bare Mo(110), MoO2Cl2 adsorbed on a full inhibitor layer of aniline (bound by aniline → C6H6N* + ½ H2; 2.6 per nm²), 1.54 nm² cell
functional: transition-state theory on r²SCAN+rVV10
remark: not checked against measurements; the adsorbed precursor is ionized, so this holds only at about one per cell; with estimated vibrations
Arrhenius desorption activation energy of the intact molecule at 400 °C: 1.01 eV
log10 of the pre-exponential factor for molecular desorption in s⁻¹ at 400 °C: 16.4
250 °C rate constant for desorption as the intact molecule, as log10(k/s⁻¹): 6.7
400 °C rate constant for desorption as the intact molecule, as log10(k/s⁻¹): 8.9
550 °C rate constant for desorption as the intact molecule, as log10(k/s⁻¹): 10.3

amorphous In-Ga-Zn oxide (In:Ga:Zn = 3:1:1), H atom (neighbours Ga at 1.74 Å (which has 4 O), In at 1.91 Å (5 O); nearest O at 2.52 and 2.55 Å) at an O vacancy holding one H (charge +1; as H on metal; the missing O was bonded to 2 In and 1 Ga; nearest metals Ga at 1.6 Å, In at 2.2 Å, In at 2.6 Å, In at 3.2 Å and In at 3.6 Å)
functional: LAK on r²SCAN geometries
remark: such values missed their lab check, which had only other elements; a learned potential made the glass
nuclear quadrupole coupling constant C_Q of ²H: 0.058 MHz
EFG asymmetry parameter η: 0.39

hydroxylated hexagonal La2O3(0001), with 10.0 OH per nm², reaction O-H* + HfCl4 → O-HfCl3* + HCl (first ligand exchange), 1.20 nm² cell
functional: r²SCAN+rVV10
remark: other bonds change too; the saddle may be that of another motion
ΔZPE‡ (transition state minus adsorbed state): -0.01 eV
ZPE contribution to the saddle-point energy relative to the separated reactants: 0.06 eV

zinc blende GaN doped with 25% Yb on the cation sites, 0 GPa, Ga36Yb12N48 quasirandom supercell, single configuration
functional: HSE06 on r²SCAN+rVV10 geometries
remark: this method missed its lab check; 4f levels left out
calculated Eg (counting any defect levels): 3.1 eV

bare Co(0001) surface, HfCl4 adsorbed on a full inhibitor layer of 3-hexyne (bound by hexyne → C6H9* + ½ H2; 3.4 per nm²), less one molecule per cell,, in-plane cell area 1.47 nm², pressure of the gas 10 Pa
functional: transition-state theory on rev-vdW-DF2//r²SCAN+rVV10
remark: not checked against measurements; with estimated vibrations
log10 θ_mol,eq (fractional, non-reactive) at 250 °C: -8.1

elementary step SiCl* → Cl* + Si* on the (111) surface of NiSi terminated by both Ni and Si
functional: r²SCAN+rVV10//rev-vdW-DF2
remark: the same calculation in rev-vdW-DF2 missed its lab check
reaction barrier measured from the adsorbed reactant: 0.63 eV

gaseous Si(NMe2)2(OMe), name: bis(dimethylamido)(methoxo)silicon
functional: ωB97M-V without VV10//ωB97X-D3(BJ)
permanent dipole moment: 0.96 D

densified a-SiO2, one triplet O2 molecule, diffusion bottleneck in a single cell, Si9O9 ring, centred 2.08 Å from the closest atom of the pristine glass, closest O···O contact 2.34 Å
functional: r²SCAN on r²SCAN+rVV10 geometries
remark: not checked against measurements; the glass is a bond-switching model; the search can miss sites where the gas takes an electron or reacts; a lower path may be missing
Ea for permeation (highest transition state on the easiest route through the glass vs. the free gas): 1.80 eV
diffusion energy barrier ΔE_diff (top of the easiest pathway through the glass, with the lowest-energy site as zero): 1.65 eV

supported Pt_4 cluster on bare AlN(10-10), unreacted on the surface
functional: PBEsol
remark: the same calculation in r2SCAN+rVV10 missed its lab check; a larger cell may hold a lower, longer shape
energy of the heaped or upright form less the flat-lying form: 0.41 eV

gas-phase reaction Zr(OH)⁻ → Zr⁻ + OH
functional: ωB97M-V//ωB97X-D3(BJ)
remark: not checked against measurements; an atom's spin-orbit lowering may be too small
ΔE of dissociation at 0 K: 5.33 eV

alpha-Al2O3 (space group R-3c), Co on Al's site, charge -1, 3 unpaired electrons, no free-carrier scattering, 1e20 defects/cm³
functional: HSE06 (partly with r²SCAN force constants) + T-matrix and Boltzmann transport
remark: the same calculation in r2SCAN missed its lab check on dopants that give free carriers; the defect's scattering is probably a little low; leaves out scattering by the defect's spin or reorientation
average rate of phonon scattering by defects at 2 THz: 0.26 ns⁻¹
average rate of phonon scattering by defects at 3 THz: 1.7 ns⁻¹
average rate of phonon scattering by defects at 4 THz: 9.6 ns⁻¹
average rate of phonon scattering by defects at 6 THz: 130 ns⁻¹
average rate of phonon scattering by defects at 8 THz: 96 ns⁻¹
average rate of phonon scattering by defects at 12 THz: 100 ns⁻¹

H at the Ru(0001)/O-terminated α-quartz SiO2(0001) coincidence interface, interfacial solute density of one atom per 0.82 nm², 13:4 surface cells in coincidence at 13.9°, SiO2 side strained by -0.9% and -0.9%
functional: RPBE
remark: the same calculation in r2SCAN missed its lab check; an idealized interface, with no sites tried inside the SiO2; the fracture surfaces are metastable; the bare oxygen-rich face may have a lower form
change in ideal work of separation per segregant atom, Rice-Wang thermodynamic model, segregant on the Ru fracture surface (negative if embrittling): -0.28 eV

non-crystalline Ga-Zn oxide of metal composition Ga:Zn = 1:5, O atom (neighbours Zn at 1.94 Å (which has 4 O), Zn at 1.99 Å (4 O), Zn at 2.00 Å (4 O), Ga at 2.09 Å (5 O); 2.42 Å from the defect) at interstitial H (charge 0; as H on metal; nearest metals Zn at 1.7 Å, Zn at 1.7 Å, Zn at 2.4 Å, Ga at 3.0 Å and Ga at 3.3 Å)
functional: LAK on r²SCAN geometries
remark: a learned potential made the glass; this form is never the stable one in HSE06
integrated s spin density within the atom's PAW sphere: 0.003 electrons
p-electron spin moment of the atom within its PAW sphere: 0.107 electrons

formation of RhHClI(PF3)2 from RhCl(PF3)2 and HI by gas-phase oxidative addition
functional: PW6B95-D3(BJ) on a saddle from the learned potential OrbMol-v2
remark: not checked against measurements; DFT didn't confirm this saddle
relative electronic energy of the singlet TS for step 2 of 2 (separated reactants taken as zero): -72.6 kJ mol⁻¹

Ga2O3 (gallium(III) oxide) (space group C2/m), monoclinic β-gallia structure with a > c > b and β = 104°, tensile loading in the [101] direction, all other stresses zero
functional: r2SCAN
elastic strain energy per atom under a tensile strain of 10.9%: 48.1 meV/atom
elastic strain energy per atom under a tensile strain of 11.7%: 54.3 meV/atom
elastic strain energy per atom under a tensile strain of 12.5%: 60.4 meV/atom

rutile germania, point defect Ti_Ge, net charge 0 e
functional: r2SCAN
4-atom average of the O net atomic charge (Bader) at 1.9 Å from the defect center: -1.26 e
2-atom average of the O net atomic charge (Bader) at 2.0 Å from the defect center: -1.26 e
2-atom average of the Ge net atomic charge (Bader) at 2.9 Å from the defect center: 2.59 e
4-atom average of the O net atomic charge (Bader) at 3.3 Å from the defect center: -1.29 e
3-atom average of the O net atomic charge (Bader) at 3.4 Å from the defect center: -1.29 e
2-atom average of the O net atomic charge (Bader) at 5.2 Å from the defect center: -1.29 e

Zn(hfac) adsorbed on Ir(111), hfac: hexafluoroacetylacetonate
functional: RPBE//rev-vdW-DF2
remark: the same calculation in rev-vdW-DF2 missed its lab check
E_form (ref. Zn(s), H2O(g), CH4(g), HF(g), H2(g)): 11.01 eV

hydroxylated m-ZrO2(-111) with 4.5 × 10¹⁴ bridging OH/cm², reaction [C4H9S]* + Ru(tmm)(CO)3 → [C4H9S]Ru(tmm)(CO)2* + CO (Ru(tmm)(CO)3 = tricarbonyl(trimethylenemethane)ruthenium) at a full inhibitor layer of butanethiol (bound by BuSH + OH* → C4H9S* + H2O; 3.0 per nm²), in-plane cell area 1.33 nm², pressure of the gas 10 Pa
functional: transition-state theory on r²SCAN+rVV10
remark: not checked against measurements; an unconfirmed saddle; with estimated vibrations
Arrhenius activation energy at 250 °C, relative to the adsorbed state: 1.73 eV
log10 A (s⁻¹), reaction from the adsorbed state, 250 °C: 13.0
log10(k/s⁻¹) from the adsorbed state at 250 °C: -3.7
decadic logarithm of the reverse reaction rate constant, k in s⁻¹, at 250 °C: 6.2
log10 of the fraction of impinging molecules that react at 250 °C: -14.3

2D Ga2Se3 monolayer of the α-In2Se3 structure type, relaxed from a polar start, fourfold metal below and sixfold above
functional: LDA
remark: not checked against measurements
lattice constant: 3.736 Å
distance between the top and bottom atomic planes: 6.26 Å
height of the middle anion above the metals' mean: 0.375 Å
out-of-plane dipole moment per unit area P_2D (positive upward): -10.70 pC/m
vacuum-to-vacuum electrostatic potential step (top minus bottom): -1.208 V

Y-doped rutile TiO2 with 2 Y replacing Ti and 1 O vacancy per 8 formula units, lowest-energy configuration found, (110) film epitaxially strained to RuO2, space group Cm, axes of the ideal rutile cell with a ≤ b
functional: PBEsol
remark: the same calculation in r2SCAN+rVV10 missed its lab check; the rutile cell is partly reconstructed; for one orientation of the dopants; the cell is polar, so this may be a frozen ferroelectric's response; r2SCAN+rVV10 missed a lab check of how strain shifts anatase's soft mode; undoped rutile TiO2 comes out much too soft
soft-mode frequency (E ∥ a): 242 cm⁻¹
soft phonon frequency for polarization along b: 136 cm⁻¹
soft-mode frequency along the c axis: 80 cm⁻¹
relative contribution of the soft mode to the lattice dielectric constant along a: 0.26
Δε_soft/ε_ion along b: 0.18
relative weight of the soft mode in the phonon part of the permittivity (E ∥ c): 0.16

gas-phase ion-pair formation e⁻ + MnCpF → MnF⁺ + Cp⁻ + e⁻
functional: B2GP-PLYP-D3(BJ)//ωB97X-D3(BJ)
remark: not checked against measurements
thermochemical threshold at 0 K: 9.46 eV

gas-phase dissociation NiF(acac)⁺ → Ni(acac)⁺ + F, acac: acetylacetonato
functional: ωB97M-V//ωB97X-D3(BJ)
remark: not checked against measurements; a ground state's spin is unsure; spin-contaminated
ΔE of dissociation at 0 K: 3.08 eV

hydrogen interstitial (H_i) in amorphous In-Ga oxide with In:Ga = 3:1, 180-atom model no. 4
functional: HISS + transition-state theory with r²SCAN prefactors
remark: a learned potential made the glass; the activation energy is too high, to judge by measurements; the highest saddle's energy is only estimated
common logarithm of the defect's diffusion coefficient in cm² s⁻¹, charge state +1, 100 °C: -15.6
common logarithm of the defect's diffusion coefficient in cm² s⁻¹, charge state +1, 200 °C: -12.7
common logarithm of the defect's diffusion coefficient in cm² s⁻¹, charge state +1, 300 °C: -10.8
common logarithm of the defect's diffusion coefficient in cm² s⁻¹, charge state +1, 400 °C: -9.6

decomposition of adsorbed Ti(NH2)Cl3 to adsorbed TiCl3 and adsorbed NH2 on N/Ti-terminated TiN(100)
functional: optB88-vdW//rev-vdW-DF2
remark: this method puts whole depositions too far uphill
reaction energy relative to isolated adsorbed species, without coadsorbate interactions: 1.64 eV

V_O defect in the vicinity of the interface between HfO2/SiO2 and Si0.75Ge0.25(001) coherently strained to Si, 0.7 Å into the amorphous SiO2 from interface 1, the upper (001) face of Si0.75Ge0.25 against SiO2, total charge 0, reaction: Si-Si + H2 → Si-H + H-Si
functional: r²SCAN+rVV10
remark: one path at one site in one model; not checked against measurements
transition-state energy relative to the isolated neutral site and gas-phase H2: 1.50 eV
ΔEFS vs. neutral site + H2(g): -0.83 eV

mono-Cl-terminated Si(100)-(2×1) (one Cl bonded to each dimer atom), etch step (*Si)2GeCl2 + HCl(g) → (*Si)GeCl3 + *SiH (HCl breaking the Ge-Si back bond; once the site has reacted with 1 Cl2; Ge in place of the reacting Si atom), surface unit cell of 1.18 nm²
functional: r²SCAN+rVV10
remark: includes the strain of a crowded layer
zero-point energy correction to the activation barrier, relative to the adsorbed state: -0.05 eV
change in zero-point energy from the separated reactants to the transition state: -0.03 eV
zero-point energy correction to the pre-reaction adsorption energy: 0.02 eV
zero-point vibrational energy correction to the reaction energy, separated reactants to product: 0.07 eV

gas-phase dissociative electron attachment e⁻ + HfCl(OMe)3 → Hf(OMe)3 + Cl⁻
functional: B2GP-PLYP-D3(BJ)//ωB97X-D3(BJ)
remark: not checked against measurements
thermochemical threshold at 0 K: 1.93 eV

PtSi (platinum silicide) (space group Pnma), free-standing 0.9 nm thick (010) film, 5 monolayers, 300 K, transport along [100], projected onto atomic spheres
functional: r2SCAN
fraction of the ballistic conductance carried by layer 1 from the top (Pt/Si): 24.8 %
fraction of the ballistic conductance carried by layer 2 from the top (Pt/Si): 17.0 %
fraction of the ballistic conductance carried by layer 3 from the top (Pt/Si): 16.3 %

one Ni atom on free-standing monolayer 1T-HfSe2 with one Se vacancy in the upper face, where it lands from above, in a periodic sheet of 47 atoms
functional: HSE06+rVV10 on r²SCAN+rVV10 geometries
HOMO energy relative to the vacuum level on the atom's side: -6.21 eV
LUMO energy relative to the vacuum level on the atom's side: -4.73 eV

bare Ru(0001), S atom (bonded to H and C, and to 2 Ru of the surface) of intact adsorbed PhSH, coverage 0.99 per nm²
functional: RPBE ΔSCF on r²SCAN+rVV10 geometries
remark: not checked against measurements; at best metastable, as a reacted form is lower
core-level S 2p3/2 binding-energy shift (relative to S bonded to H and C in gaseous PhSH, after adding the adsorbate-free surface's work function): -0.36 eV

gaseous ZnMe(SiMe3), name: methyl(trimethylsilyl)zinc
functional: ωB97M-V//ωB97X-D3(BJ)
fraction of the orbital vacated by vertical ionization not spanned by the occupied free-atom shells: 7 %
r_rms (ionized orbital, vertical ionization): 2.3 Å

a-In–Ga–Zn–O with cation ratio In:Ga:Zn = 10:1:1, Zn atom (bonded to 5 O; 3.30 Å from the defect) at interstitial H (charge -1; as H on metal; nearest metals In at 1.9 Å, In at 2.0 Å, Ga at 2.8 Å, Ga at 3.0 Å and In at 3.1 Å)
functional: r2SCAN
remark: such values missed their lab check; a learned potential made the glass; usually not the lowest form at this charge
⁶⁷Zn quadrupolar coupling constant C_Q: -20.9 MHz
EFG asymmetry parameter η: 0.72